Computed values

Crystal, Space group, System, Theory, Remark, Result
Ca2 Mo1 O6 Zn1, "R3, No. 146", -, DFT-r2SCAN, -, vibrational contribution to the free energy at 50 K 61 meV atom⁻¹; vibrational contribution to the free energy at 100 K 60 meV atom⁻¹; vibrational contribution to the free energy at 200 K 50 meV atom⁻¹; vibrational contribution to the free energy at 298 K 32 meV atom⁻¹; vibrational contribution to the free energy at 600 K -59 meV atom⁻¹; vibrational contribution to the free energy at 1000 K -236 meV atom⁻¹
Pb2O3, P21/c, holes, r2SCAN with spin–orbit coupling, "The undoped crystal's own electrons and holes change the coefficient by 10 μV/K or more up to 10¹⁸ per cm³ at 900 K, and the second set's often at heavier doping and lower temperature too. Those values hang on the gap, and on giving electrons and holes the same relaxation time. r2SCAN usually makes a gap too narrow. HSE06 gives these bands a gap of 1.97 eV", thermopower at 300 K for a doping level of 1e+18 cm⁻³ 662 uV/K; thermopower at 300 K for a doping level of 1e+19 cm⁻³ 464 uV/K; thermopower at 300 K for a doping level of 1e+20 cm⁻³ 268 uV/K; thermopower at 300 K for a doping level of 1e+21 cm⁻³ 94 uV/K
CuCo4GaSe8, F-43m, at 600 K, DFT-r2SCAN, -, Λ_median of heat-carrying phonons 52 nm; median speed of heat-carrying phonons 2.6 km/s; κ-weighted median phonon relaxation time 17 ps
As2 K2 Si1, "Ibam, No. 72", -, r2SCAN+rVV10, -, "rms displacement u_rms of K along [100] at T = 298 K 0.149 Å; K rms displacement from equilibrium along b, ⟨u_b²⟩^(1/2), at 298 K 0.151 Å; rms displacement of K along c at 298 K 0.165 Å; rms displacement u_rms of Si along [100] at T = 298 K 0.111 Å; Si rms displacement from equilibrium along b, ⟨u_b²⟩^(1/2), at 298 K 0.115 Å; rms displacement of Si along c at 298 K 0.102 Å"
O1 P1 Y1 Zn1, "R-3m, No. 166", -, DFT-r2SCAN, -, a-axis CTE at 300 K 9.2 ppm/°C; b-axis CTE at 300 K 9.2 ppm/°C; αc(300 K) 12.7 ppm/°C
Ge1 Hg2 Se4, "I-4, No. 82", conduction electrons, HSE06 with spin–orbit coupling, -, peak relaxation-time-normalized power factor at 300 K 1.3 ×10¹⁰ W/(m K² s); peak relaxation-time-normalized power factor at 600 K 3.6 ×10¹⁰ W/(m K² s); peak relaxation-time-normalized power factor at 900 K 6.5 ×10¹⁰ W/(m K² s)
Be1 Mg1 P4 Sn2, "I-4, No. 82", at 600 K, DFT-r2SCAN, -, κL along a in a single 100 nm grain 4.6 W/(m·K); κL along b in a single 100 nm grain 4.6 W/(m·K); grain-interior phonon thermal conductivity parallel to c at 100 nm grain size 4.3 W/(m·K)
Ba2 H1 N1, "R-3m, No. 166", -, DFT-r2SCAN, -, vibrational contribution to the free energy at 50 K 44 meV atom⁻¹; vibrational contribution to the free energy at 100 K 39 meV atom⁻¹; vibrational contribution to the free energy at 200 K 18 meV atom⁻¹; vibrational contribution to the free energy at 298 K -11 meV atom⁻¹; vibrational contribution to the free energy at 600 K -142 meV atom⁻¹; vibrational contribution to the free energy at 1000 K -373 meV atom⁻¹
Cu1 O7 S2, "P-1, No. 2", -, r2SCAN and HSE06, -, "strongest infrared line wavenumber 1169 1/cm; IR intensity of the most intense mode 1469 km/mol; total integrated IR intensity 6480 km/mol; ωLO,max 1381 1/cm"
AsO2, Pnma, electrons, HSE06 with spin–orbit coupling, -, thermopower at 300 K for a doping level of 1e+18 cm⁻³ -580 uV/K; thermopower at 300 K for a doping level of 1e+19 cm⁻³ -382 uV/K; thermopower at 300 K for a doping level of 1e+20 cm⁻³ -193 uV/K; thermopower at 300 K for a doping level of 1e+21 cm⁻³ -54 uV/K
Ga5 O14 Sn1 Y3, "P321, No. 150", -, DFT-r2SCAN, -, largest purely electronic Pockels coefficient rel 0.69 pm/V
Al1 In1 Sr1 Te4, "P4/nbm, No. 125", conduction electrons, HSE06 with spin–orbit coupling, -, peak relaxation-time-normalized power factor at 300 K 4.8 ×10¹⁰ W/(m K² s); peak relaxation-time-normalized power factor at 600 K 17 ×10¹⁰ W/(m K² s); peak relaxation-time-normalized power factor at 900 K 30 ×10¹⁰ W/(m K² s)
Bi2 O5 Si1, "C2/c, No. 15", -, DFT-r2SCAN, -, electron–LO-phonon coupling constant αe 3.27; electron-polaron binding energy Eb 168 meV; polaron effective mass m*p (electron) 2.0 m_0; average LO phonon energy 49 meV
Hf1 Nb3 O6, "R-3, No. 148", -, DFT-r2SCAN, without LO-TO splitting, maximum zone-center phonon frequency (no LO-TO splitting) 789 1/cm
Cd3 Mg1 S4, "P-43m, No. 215", -, r2SCAN and r2SCAN+rVV10, signs depend on the cell's orientation, bare electronic contribution to r41 -1.53 pm/V
MgZrN2, Pnma, -, DFT-r2SCAN, -, phonon cut-off frequency ν_max 769 1/cm; highest longitudinal-optic mode frequency at the Brillouin zone centre 769 1/cm; average phonon frequency 385 1/cm; first-moment Debye temperature 739 K; max. phononic bandgap width 24 1/cm; E_ZPE 71.6 meV atom⁻¹